{"compound": "H abstraction from the hfac ligand, Ir(hfac)(CO)2* → Ir(CF3C(O)CC(CF3)O)(CO)2* + H*, on CO-covered Ir(211) (7.7 nm⁻²)", "system": "1.82 nm² cell, hfac: hexafluoroacetylacetonate", "method": "rev-vdW-DF2", "remark": "this method missed its lab check on clean surfaces' barriers", "energy of the transition state relative to the gas-phase reactant [eV]": 0.10, "energy of the transition state less that on the clean surface, both relative to the gas [eV]": 2.72}